{"formula": "3R-MoTe2", "sg": "R3m", "xc": "r2SCAN", "remark": "signs depend on the cell's orientation", "second-order nonlinear coefficient d33 [pm/V]": -50.3, "second-order nonlinear coefficient d22 [pm/V]": 16.9, "second-order nonlinear coefficient d31 [pm/V]": -6.44}